First-principles data

* MgB$_2$C$_2$ in P$\bar{3}$m1: r2SCANh ΔE$_f$ -0.06 eV per atom
* TlInF$_2$ in P2$_1$/m: r2SCAN+rVV10 ΔE$_f$ -1.90 eV per atom
* rucklidgeite (PbBi$_2$Te$_4$): r2SCAN+rVV10 ΔE$_f$ -0.33 eV per atom; vs experimental value: formation enthalpy = -0.222 eV/atom
* Np$_2$AsTe in P4/mmm: GGA-PBE ΔE$_f$ -0.61 eV per atom